DFT results

With PBEsol, we obtain for a neutral Cu$_\text{Al}$ center (site 1 of 3) in Al$_{6}$Cu$_{6}$Ti [No. 12] (supercell of 26 atoms) a density of states within about 0.4 eV of the Fermi level of 0.363 states/eV per atom.

With PBEsol, we obtain for Ba3In2Ge2 [Immm] a volume of 33.2 Å³ per atom.

With r2SCAN+D3(BJ)+SOC, we obtain for a Hf$_\text{Sr}$ center in AgCu$_{2}$Sb$_{2}$Sr [No. 164] (1/4 substitution) (remark: doubtful: it includes the strain energy of another functional's geometry) a substitution energy of 1.85 eV.

With r2SCAN+rVV10, we obtain for Ge$_{2}$Sn (100) [No. 12] (hydrogen-terminated film, 18.9 Å thick) an ionization energy of 4.35 eV.